We ran hybrid DFT (HSE06) on interstitial C near the interface between nitrided SiO₂ and the polar faces of 4H-SiC (1.2 Å into the amorphous SiO2 from interface 1, the Si face, (0001), of 4H-SiC against nitrided SiO2, bonded to 1 C + 1 H at charge +2, bonded to 1 C + 1 H + 2 Si at charge -2) (remark: one site in one model; the defect moves or rebonds away from this site; not converged with the cell's size; this method missed its lab check) and found that its effective correlation energy U (charge +1) is 0.21 eV.

When randomly distributed substitutional Zn on Ru sites in elemental ruthenium (P6₃/mmc) (12.0 defects per 100 lattice sites) is calculated with r²SCAN on PBEsol geometries, the rough share of the projected density of states at the Fermi level (on Ru) is 98 % and the rough share of the projected density of states at the Fermi level (on Zn) is 2 %.